Calculated properties

GaSF (space group P3m1), at 2 GPa by r2SCAN+D3(BJ) → conduction-band effective mass 0.28 m_0
C4H11NO2 (space group P21/c), at 1.5 GPa by r2SCAN+D3(BJ) → conduction-band effective mass 1.13 m_0
BaGe$_{3}$Te$_{4}$ (space group Pm) by PBEsol → conduction-band effective mass 0.31 m_0
C$_{2}$H$_{9}$N$_{4}$O$_{4}$Bi (space group Cc) by r2SCAN+D3(BJ) → conduction-band effective mass 1.95 m_0
Zn$_{2}$Al$_{2}$SiGeO$_{8}$F$_{2}$ (space group C2) by rev-vdW-DF2+U → conduction-band effective mass 0.38 m_0
Be$_{3}$HgS$_{4}$ (space group P$\bar{4}$3m) by PBEsol → conduction-band effective mass 0.21 m_0
AuBGeS$_{4}$ (space group I$\bar{4}$), on the lattice of AgBGeS4 by MS0 (remark: doubtful) → conduction-band effective mass 0.20 m_0
Ag$_{2}$MgI$_{4}$ (space group Cmmm) by rMGGAC → conduction-band effective mass 0.30 m_0